First-principles data

We ran rev-vdW-DF2 on Ge2As2Te5 (P-3m1, trigonal) (-0.8% (0001) biaxial strain) and found that its unit cell dimension a is 4.116 angstrom, its unit cell dimension c is 16.82 angstrom, its density is 6.281 g/cm^3, its mean NN distance is 2.905 angstrom, its shortest As–neighbor distance in the first coordination shell is 2.847 angstrom and its d_max from As to its first coordination shell is 3.021 angstrom. In experiments on unstrained Ge2As2Te5 (trigonal, P-3m1), a = 4.084, c = 17.01 Å and the density is 6.3 g/cm³ (X-ray density).
When a free-standing 2D crystal of TiSnS4 is calculated with HSE06 (remark: doubtful: the step to a band edge, which was taken from another method's bands, may not hold here), the theoretical minimum direct energy gap is 1.533 eV.
We ran TPSS on La2CoO4 (Cmce, orthorhombic) (input geometry: Cmc2_1, No. 36) (remark: doubtful: it includes the strain energy of another functional's geometry) and found that its formation energy from the elements is -2.70 eV atom⁻¹.
We ran PBE on silver iron oxide (AgFeO2) (Cmcm, orthorhombic) and found that its unit cell dimension a is 3.015 angstrom, its unit cell dimension b is 5.385 angstrom, its unit cell dimension c is 12.47 angstrom, its density is 6.419 g/cm^3 and its mean NN distance is 2.040 angstrom. In experiments on AgFeO2 (delafossite, R-3m), the density is 6.39 g/cm³ (single crystal, Berman balance in toluene).